With r²SCAN, we obtain for AgBa₃₂F₁₆O₄₈Y₁₅ (No. 8) a mass density of 5.52 g/cm^3, an energy relative to the most stable decomposition products of 9 meV/atom and an E_coh per atom of 5.90 eV per atom.
With r²SCAN, we obtain for the neutral S vacancy in CuLa₃S₅ (No. 62) a net magnetic moment of the vacancy supercell relative to the pristine supercell of 0.00 μ_B.
With r²SCAN+D4, we obtain for a neutral N vacancy in PtTh2N2 (P-3m1) a net magnetic moment of the vacancy supercell relative to the pristine supercell of 0.00 μ_B.
With r²SCAN+rVV10, we obtain for KSScTe (No. 160) a magnetic moment per atom of 0.00 Bohr magnetons per atom.
Calculations on BiScS2 (C2/c) with r²SCAN+rVV10 yield an E_f of -1.44 eV per atom.
With r²SCAN+rVV10, we obtain for SiBCP (Pmn21) a mean atomic volume of 10.9 Å^3/atom.
With r²SCAN+rVV10, we obtain for MgSb₂ (0 0 1) (No. 71) a surface formation energy of 0.48 J/m2.
With HSE, we obtain for CaMg₄Te₅ (No. 166) a calculated minimum direct band gap of 2.04 eV and a calculated E_gap with SO coupling of 1.10 eV.